First-principles data

Calculations on KZn2H5 [#62] with DFT-r2SCAN yield a net moment of 0.0 μB per atom.

With the study of a defect (r2SCAN, against HSE06's band edges), we obtain for H_i in Ga3BAs4 [#31] a defect's formation energy in mid-gap, under the growth that favours it of 1.48 eV.

With DFT-r2SCAN, we obtain for TcAs [P213] a net moment of 0.0 μB per atom.

Calculations on the Na4Pd7Ga6 (1 1 1) surface [#229] with DFT-r2SCAN yield a surface energy of 0.8 J/m².

With DFT-HSE06, we obtain for Se2S [C2] a calculated band gap of 2.0 eV.

Calculations on Rh2Si3Te3 [Pc] with r2SCAN+rVV10 yield a net moment of 0.0 μB per atom.

With DFT-r2SCAN, we obtain for the AuAl (0 1 1) surface [#62] a surface energy of 1.0 J/m².

Calculations on In3Ga4O9(AsO4) [#148] with DFT-HSE06 yield a calculated band gap of 2.6 eV.

With DFT-r2SCAN, we obtain for ordered GaSb0.5P0.5 [#122] a net moment of 0.0 μB per atom.

Calculations on ZrTi2O6 [#60] with DFT-r2SCAN yield an energy of formation of -3.5 eV per atom.

Calculations on Ag2Nb2WO8F2 [#39] with r2SCAN+rVV10 yield an energy of formation of -2.3 eV per atom.

With DFT-HSE06, we obtain for cesium astatide [#221] a calculated band gap of 3.9 eV.

Calculations on Ca2HfO4 [#55] with DFT-r2SCAN yield a density of 5.85 g/cm³, an energy above competing phases of 3 meV/atom and a cohesive energy of 6.67 eV/atom.

Calculations on NaCl-type radium oxide with DFT-HSE06 yield a calculated least direct gap of 3.12 eV.

Calculations on Ir3O6(O2) [#14] with DFT-r2SCAN yield a volume of 11 Å³ per atom.

Calculations on KB3CN2 [#63] with DFT-r2SCAN yield a net moment of 0.0 μB per atom.